Calculated properties

A dilute Sb dopant in HfTiC [C2/m] was studied in DFT-r2SCAN, where its enthalpy of solution of Sb equals 2.43 eV, its antimony solution energy E_sol at saturation equals 4.24 eV and its ΔV_rel(Sb) equals 19.6 Å^3.
A dilute Sb dopant in Fe5Co4 [I4/mmm] was studied in DFT-r2SCAN, where its enthalpy of solution of Sb equals 1.18 eV, its antimony solution energy E_sol at saturation equals 1.26 eV and its ΔV_rel(Sb) equals 9.0 Å^3.